First-principles data

rev-vdW-DF2//r2SCAN+rVV10 run on amorphous Si3N4 surface with 4.3 NH2 nm⁻² and 4.3 NH nm⁻², reaction C2H3O2* + H* → AcOH at a full inhibitor layer of acetic acid (bound by AcOH + NH2* → C2H3O2* + NH3; 4.3 per nm²), supercell area of 1.16 nm² (remark: r2SCAN+rVV10 missed its lab check on layers' densities and losses; a higher saddle may lie on the way; its edge-sharing tetrahedra may be unusually reactive; one patch of a glass that a learned potential made; the saddle may be that of another motion; the slab has a lower form) finished: activation energy Ea = 2.08 eV